Computed values

the dissociation of adsorbed HI into adsorbed H and I on the Ru/Si-terminated (110) surface of CsCl-type RuSi was studied in rev-vdW-DF2 (remark: this method missed its lab check; the saddle is mainly another motion than the bond's breaking), where its barrier height from the adsorbed reactant to the transition state equals 0.03 eV and its energy of the activated complex relative to the reactant in the gas phase equals -0.54 eV.
Within r²SCAN+rVV10//rev-vdW-DF2, the decomposition of surface-bound CH3NH to surface-bound CH3N and hydrogen adatom on Ir(111) (remark: the same calculation in rev-vdW-DF2 missed its lab check) is found to have a barrier height from the adsorbed reactant to the transition state of 0.92 eV.
the reaction Rh(acac)(CO)* → Rh(CO)* + acac* on Rh(211) (acac: acetylacetonate) was studied in rev-vdW-DF2 (remark: this method missed its lab check), where its barrier height from the adsorbed reactant to the transition state equals 0.37 eV.
Within optB88-vdW//rev-vdW-DF2, the elementary step SiH* → H* + Si* on Br/Mo(110) (Br precoverage 6.2 nm⁻²) (surface cell area 1.12 nm²) (remark: the same calculation in rev-vdW-DF2 missed its lab check on clean surfaces' barriers) is found to have a barrier height from the adsorbed reactant to the transition state of 0.48 eV, an activation energy of the reverse reaction from the separately adsorbed products of 0.55 eV and an E_TS(covered) − E_TS(clean), both relative to the gas phase of 0.58 eV.